Task: estimate the HSE06+D3(BJ) result for a sheet of USbAsO<sub>6</sub> (space group Cm, #8) (1-layer slab).
Answer: calculated minimum direct band gap 3.773 eV

Task: estimate the DFT-PBEsol result for a (010) film of Ru2PtGa3 (about 13 Å thick ({110} on the underlying cubic axes)) (remark: doubtful).
Answer: near-Fermi-level density of states (DOS, window half-width ≈ 0.2 eV) 0.473 states/eV per atom

Task: estimate the DFT-HSE06 result for Ga13Pb2Al10N25 (space group P1) (far pair) (remark: doubtful: the reference from which the result counts may be unsound).
Answer: pair binding energy (negative = bound) -0.209 eV

Task: estimate the HSE12s result for Sn<sub>4</sub>CuAuPd (space group P2/m, #10).
Answer: near-Fermi-level density of states (DOS, window half-width ≈ 0.4 eV) 0.323 states/eV per atom